DFT results

MACE-MPA-0+D3(BJ) (machine-learned potential) gives IrAsTe (Pca2_1) a formation energy of -0.47 eV per atom. r²SCAN+rVV10 predicts that CoNi2Te2 (Ibam) has a formation energy of -0.04 eV per atom. LDA predicts that a sheet of GeSe (R-3m) (1 layer) has a formation energy of -0.04 eV per atom. PBEsol gives ZrTi3O8 (Cm) a formation energy of -3.22 eV per atom. SevenNet-0 (machine-learned potential) gives Ti2TaSb (P4/mmm) a formation energy of -0.27 eV per atom. WC predicts that SrMgZn2F8 (Cmmm) (remark: doubtful: it includes the strain energy of another functional's geometry) has a formation energy of -3.03 eV per atom. PBEsol gives TaPt5 (Cmmm) a formation energy of -0.54 eV per atom. PET-MAD-S 1.6 (machine-learned potential) predicts that Sc2SbTe (R-3m) has a formation energy of -1.26 eV per atom. LDA gives Sn4Cd4S4TeSe3 (Fmm2) (remark: doubtful: it includes the strain energy of another functional's geometry) a formation energy of -0.52 eV per atom. r2SCAN gives Ca3Mg4Y2 (P-3m1) a formation energy of -0.03 eV per atom. PBEsol predicts that CaLaY2C8 (Imma) has a formation energy of -0.12 eV per atom. r²SCAN+rVV10 gives Sc4Li2AlGa3 (Amm2) a formation energy of -0.45 eV per atom. r2SCAN predicts that Pd3AgZn (C2/m) has a formation energy of -0.31 eV per atom. MACE-MPA-0 (machine-learned potential) predicts that Tl4ZrTe4 (C2/m) (remark: doubtful: it relaxed to a cell whose proportions differ from the given one's by over 8%) has a formation energy of -0.51 eV per atom. SevenNet-l3i5 (machine-learned potential) predicts that Zn5CdB2P2O14 (P1) has a formation energy of -1.89 eV per atom. r2SCAN gives Nb2MoSi2 (P4/mbm) a formation energy of -0.60 eV per atom. HSE06 predicts that Y4ZnGa3 (Imm2) (remark: doubtful: it includes the strain energy of another functional's geometry) has a formation energy of -0.66 eV per atom. r2SCAN predicts that Ac4Ag4O4SeS3 (I4mm) has a formation energy of -2.24 eV per atom. PET-OMat-S (machine-learned potential) predicts that HfTi2Pt2NiAl3 (Amm2) has a formation energy of -0.83 eV per atom. rev-vdW-DF2 gives Ti4Pt2SiGe3 (Amm2) (remark: doubtful: it includes the strain energy of another functional's geometry) a formation energy of -0.66 eV per atom. r2SCAN gives Tl5BiSe4 (C2/m) a formation energy of -0.45 eV per atom. PBEsol predicts that YBiO3 (R-3) has a formation energy of -2.45 eV per atom. PBEsol predicts that Tl3ClBr2 (Immm) has a formation energy of -0.91 eV per atom. r²SCAN+D3(BJ) predicts that a 2D form of Sn2S3Se (Cm) (1 layer) has a formation energy of -0.47 eV per atom. PBEsol gives K2Na2Zn3CdBi2Sb2 (Cm) a formation energy of -0.26 eV per atom. PBEsol predicts that Ta2Co3Sn (P6_3/mmc) has a formation energy of -0.15 eV per atom. SevenNet-l3i5 (machine-learned potential) gives V2CrMo3Mn6 (I4mm) a formation energy of -0.15 eV per atom. rSCAN predicts that Na4Li4HfSnO8 (P-1) (remark: doubtful: it includes the strain energy of another functional's geometry) has a formation energy of -2.20 eV per atom. HSE06 predicts that Ag2TeS2Se (Cmc21) has a formation energy of -0.06 eV per atom. PBEsol gives RbScO2 (I-42d) a formation energy of -2.74 eV per atom. N12 predicts that HfTa3Mn2Au18 (I4mm) (remark: doubtful: it includes the strain energy of another functional's geometry) has a formation energy of 0.17 eV per atom. AM05 predicts that KLi2As (Pmmn) has a formation energy of -0.54 eV per atom.